- ScBi2Se4 [R-3m]: BEEF-vdW N(E) within ~0.2 eV of EF 0.465 states/eV per atom